Computed values

Compound & Symmetry & System & Functional & Remark & Result \\
\hline
magnesium oxide (MgO) & - & substitutional nitrogen on the oxygen site next to substitutional nitrogen on the oxygen site (N$_\text{O}$–N$_\text{O}$), charge -1, spin 1/2, about D2h symmetry, nucleus: Mg with 1 N at 2.09 Å and 5 O at 2.12 to 2.14 Å, 2.09 Å from the atom with the most spin, mean of 4 alike & DD-PBE0 on HSE06 geometries & the isotropic part lacks core polarization & ²⁵Mg isotropic hyperfine coupling constant 2.28 MHz; anisotropic ²⁵Mg hyperfine coupling constant b (A∥ = a + 2b) -0.11 MHz \\
clean Cu(111) & - & one impact of a neutral 25 eV Kr atom, impact along the surface normal, target point offset 0.1 Å from the highest Cu, initial lateral distances 0.10 Å to top Cu and 1.36 Å to subsurface Cu (2.1 Å deep), substrate temperature 0 K, depths referenced to the highest host atom, positive inward & r2SCAN molecular dynamics & one trajectory, not a mean & ΔE$_{pot}$(t = 584.5 fs) 6.06 eV \\
α-quartz silica & - & substitutional nitrogen on the oxygen site next to the hydrogen interstitial (N$_\text{O}$–H$_\text{i}$), μ$_{tot}$(q = -1) = 1 μB, μ$_{tot}$(q = -2) = 0 μB, q = -2 in a metastable atomic configuration & DFT-HSE06 & one charge is never the lowest (negative U); the pair isn't bound at some charges & total mass-weighted distortion ΔQ (-1/-2) 4.36 amu^½ Å; maximum atomic displacement between charge states -1 and -2 0.83 angstrom \\
HfO2 & Pca21 & Sr on Hf's site next to interstitial H, charge -1, C1 symmetry, local vibrational mode: the highest of 3, mainly a stretch of O-H & HSE06 at r2SCAN's lattice & the structure may be metastable in r2SCAN & harmonic frequency ω 3664 cm^-1 \\
Si$_{0.5}$Ge$_{0.5}$(100)-p(2×2) (clean, asymmetric-dimer model) & - & surface Si atom (bonded to Si and 2 Ge, and to Cl of the adsorbate; 0.4 Å below the adsorbate-free surface's top heavy atom) beside reacted TiCl4 (split into Cl3Ti (on Ge and Si) and Cl (on Si)), adsorbed at an areal density of 0.82/nm² & r2SCAN on r2SCAN+rVV10 geometries & one random arrangement of the alloy; other products may be lower & net Bader charge of the silicon atom in the ground state 0.74 e; final-state partial charge on Si from Bader analysis, including the charge of the core hole -0.11 e \\
aluminum nitride (AlN) & - & substitutional sodium on the aluminum site (Na$_\text{Al}$), charge state +2, S = 1, approximately C_3v symmetry & DFT-HSE06 & such values missed their lab check; the ground state is unsure; may be spin-contaminated; not corrected for spin contamination & D$_{SS}$ 4871 MHz; absolute value of the rhombic ZFS parameter E (spin-spin part) 0.00 MHz \\
silicon carbodiimide nitride (Si$_2$CN$_4$) & Aea2 & tantalum interstitial (Ta$_\text{i}$), with Δμ_Ta = -3.38 eV relative to the elemental phase & r2SCAN with HSE06 band edges & a lower state may be missing; the host itself is unstable; the chemical potentials are unsure; the defect may not keep this charge in a larger cell; an unsure finite-size correction; not checked against measurements & E$_f$(q = +5, E$_F$ = E$_{VBM}$) 2.05 eV \\
isolated Ni adatom on strained Ir(111) (in-plane ε$_{xx}$ = ε$_{yy}$ = −1.5%) & - & - & transition-state theory on r2SCAN+rVV10 & not checked against measurements & adatom hop rate per path along the easy diffusion direction at 25 °C 1.9e+08 s⁻¹; adatom hop rate per path along the easy diffusion direction at 100 °C 1.3e+09 s⁻¹; adatom hop rate per path along the easy diffusion direction at 250 °C 1.2e+10 s⁻¹; adatom hop rate per path along the easy diffusion direction at 400 °C 4e+10 s⁻¹ \\
reaction Si$_3$H$_8$* → SiH$_3$SiHSiH$_3$* + H* on Ni-terminated δ-Ni$_2$Si(100) (axes b < a < c) precovered with 2.9 PF$_3$ per nm² & - & in-plane cell area 1.05 nm² & rev-vdW-DF2 & this method missed its lab check on clean surfaces' barriers; the layer rearranges into a higher form than its reference, and a lower one may exist; an adsorbate has partly split; it may split as it lands & E$_a$ from the adsorbed reactant 0.10 eV \\
one Pt adatom at the A step of Hf(0001), the step with a square microfacet & - & - & transition-state theory on r2SCAN+rVV10 with PBEsol's prefactor & this method missed its lab check on barriers; the program warned about an electronic state; the slab's magnetism may be an artefact; the prefactor is assumed, and may be tenfold off & frequency per pathway of exchange descent at the step edge at 25 °C 0.0019 s⁻¹; frequency per pathway of exchange descent at the step edge at 100 °C 2.0 s⁻¹; frequency per pathway of exchange descent at the step edge at 250 °C 5700 s⁻¹; frequency per pathway of exchange descent at the step edge at 400 °C 460000 s⁻¹ \\
F dopant at the O site of amorphous In-Zn-O with cation ratio In:Zn = 1:5 & - & 4-fold O site, pre-defect Zn–O distances 1.96/1.99/2.01/2.09 Å & HISS & a learned potential made the glass; not checked against measurements; one site in one model; includes a lasting rearrangement of the glass & Fermi level, counted upwards from the conduction band minimum, at which the ion takes two electrons and parts into a neutral O vacancy and a distant ion (charge +1) 0.57 eV \\
cubic indium(III) oxide & - & substitutional bismuth on the indium site (Bi$_\text{In}$), indium site of C2 point symmetry, defect with charge +2 e & DFT-PBEsol & - & Bi-O bond length (2 nearest O atoms) 2.11 angstrom; force constant k of the Bi–O stretch (2 nearest O atoms) 9.5 eV/Å²; d(Bi–O) for the 3rd–4th nearest O atoms 2.15 angstrom; radial force constant per pair for the 3rd to 4th shortest Bi–O distances 7.6 eV/Å²; d(Bi–O) for the 5th–6th nearest O atoms 2.18 angstrom; Bi–O stretching force constant for the 5th to 6th nearest O atoms 6.3 eV/Å² \\
β-Si3N4(0001) with 6.0 NH2 and 6.0 NH per nm² & - & band of the skeletal bend at C bonded to three C and N (mixed with the skeletal bend at Mo bonded to four N; rock of CH3 bonded to C; one mode per cell) at the reacting site after the step N-H* + Mo(NtBu)2(NMe2)2 → N-Mo(NtBu)2(NMe2)* + HNMe2, 1.5 nm² cell & DFT-PBEsol & not checked against measurements; the product may have lower forms; rough, from few k-points & per-cell infrared absorption intensity summed over x and y in the surface plane 7.1 km/mol \\
individual tungsten adatom on a two-monolayer pseudomorphic titanium film on Ta(110) & - & - & DFT-PBEsol & the added element's arrangement is assumed & energy change upon incorporation by exchange with a surface atom -1.384 eV \\
amorphous Al2O3 with 7.2 OH per nm² & - & etch step *Al + *OH + HF(g) → *Al-F + H2O(g) (HF turning OH into H2O), 1.11 nm² cell & rev-vdW-DF2//r2SCAN+rVV10 & not checked against measurements; a better way to the gas may need less; one patch of a glass that a learned potential made; other bonds change too; the surface is metastable, as it has a lower form & ΔE$_{des}$ of the gaseous product 0.80 eV \\
polar Pca2₁ phase of ZrO$_2$ with 6.25 cat.% Al and H on 3.12% of anion sites & - & zero pressure, one Zr$_{30}$Al$_2$O$_{62}$H$_2$ SQS & DFT (LDA) & not checked against measurements & direction-averaged optical permittivity 5.44 \\
a-InGaZnO (In:Ga:Zn = 2:1:3) & - & O atom (neighbours Zn at 1.97 Å (which has 4 O), In at 2.14 Å (5 O), Zn at 2.20 Å (4 O), In at 2.29 Å (6 O)), defect-free, melt-quenched sample 4 & HSE06 ΔSCF on r2SCAN geometries & not checked against measurements; a learned potential made the glass & O 1s core-level binding energy shift relative to the O average in the defect-free film -0.48 eV \\
Al3 Ru2 & I4/mmm & sulfur interstitial migration, highest-D direction, (001) in-plane & RPBE + harmonic transition-state theory on rescaled r2SCAN geometries and vibrations & not checked against measurements; most of the impurity would be trapped at vacancies, so a measured diffusivity would be lower & log10 diffusivity (m²/s, T = 100 °C) -35.3; log10 diffusivity (m²/s, T = 400 °C) -22.4; log10 diffusivity (m²/s, T = 800 °C) -16.4; activation energy for diffusion from the Arrhenius slope at 400 °C 2.14 eV; base-10 logarithm of the Arrhenius prefactor for diffusion in m²/s at 400 °C -6.4 \\
β-silicon carbide & - & substitutional indium on the silicon site (In$_\text{Si}$), in the q = -1 charge state & PBEsol (partly with r2SCAN force constants) + T-matrix & not checked against measurements; the defect's scattering is probably a little low; a charged defect's resonance can depend on the cell's size; from a small supercell, whose images affect the defect strongly & ν$_{res}$, lowest resonant scattering frequency of phonons, sharp or broad, from phase shifts 4.3 THz \\
hydroxylated wz-ZnO(0001) (5.6 μ-OH nm⁻²) & - & surface Zn atom (bonded to 3 O, and to C of the adsorbate; 1.1 Å below the adsorbate-free surface's top heavy atom) beside intact adsorbed CO, adsorbed at an areal density of 0.92/nm² & HSE06 ΔSCF on r2SCAN+rVV10 geometries & the slab has an unscreened polarization field; the slab's own field lowers the top's lines by roughly 0.2 eV against the substrate's; its calibration, in a metal, may not carry over; a bond of the surface opens & Zn 2p3/2 core-level binding energy (CLBE, from the surface's pre-adsorption vacuum level, aligned to one measured peak) 1024.15 eV \\
indium phosphide (InP) & - & substitutional cadmium on the indium site next to substitutional cadmium on the indium site (Cd$_\text{In}$–Cd$_\text{In}$), charge -1, spin 1/2, about C2v symmetry, nucleus: P with 2 In at 2.52 Å and 2 Cd at 2.60 Å, with the most spin & r2SCAN on HSE06 geometries & probably depends on the cell's size; the isotropic part lacks core polarization & A$_{iso}$(³¹P) 73.1 MHz; b(³¹P) (A∥ = a + 2b) 84.3 MHz \\
S vacancy with added H near the interface of h-BN on monolayer MoS$_2$ & - & 1.5 Å from interface 1, on the MoS$_2$ monolayer side & HISS & one site in one model; the defect moves or rebonds away from this site; includes a wider rearrangement of the stack; not checked against measurements & passivation energy relative to molecular H$_2$, E$_F$ at mid-gap of single-layer MoS$_2$, negative when exothermic -0.60 eV \\
a-In-Zn-O (cation ratio In:Zn = 1:3) & - & O atom (bonded to 1 In and 3 Zn; 2.95 Å from the defect) at two interstitial H from a split H2 (charge 0; as one H on metal and a hydroxyl; the metals nearest to either H are Zn at 1.6 Å, Zn at 1.7 Å, Zn at 2.5 Å, Zn at 2.5 Å and In at 2.7 Å) & HSE06 on r2SCAN geometries & such values missed their lab check; a learned potential made the glass; includes a lasting rearrangement of the glass & ¹⁷O NMR quadrupolar coupling parameter C_Q 2.92 MHz \\
a-Ga-Zn-O (cation ratio Ga:Zn = 1:2) & - & O atom (bonded to 2 Ga and 1 Zn at 1.80 to 2.01 Å), defect-free, melt-quenched sample 4 & HSE06 on r2SCAN geometries & such values missed their lab check; a learned potential made the glass; the sign means little, as η is near 1 & ¹⁷O NMR quadrupolar coupling parameter C_Q -4.93 MHz \\